| crystal | space group | case | method | result |
|---|---|---|---|---|
| WMo | Cmmm | - | r²SCAN | transverse elastic wave velocity in the polycrystal 3.109 km s⁻¹; Debye temperature from elastic constants 411.3 K |
| Ca$_2$AgInTe$_4$ | I$\bar{4}$2m | - | LDA | formation energy from the elements -0.73 eV atom⁻¹ |
| V$_2$CuAl | I4/mmm | - | PET-OMAD-S (machine-learned potential) | elastic tensor component C$_{11}$ 168.8 GPa; elastic tensor component C$_{12}$ 175.3 GPa; elastic tensor component C$_{13}$ 121.4 GPa; elastic tensor component C$_{33}$ 244.8 GPa; elastic tensor component C$_{44}$ 122.6 GPa |
| InGa$_2$B$_2$As$_5$ | R3m | at 1.5 GPa | PBEsol | lowest optical phonon frequency at Γ (imaginary shown as negative) 30.36 cm⁻¹ |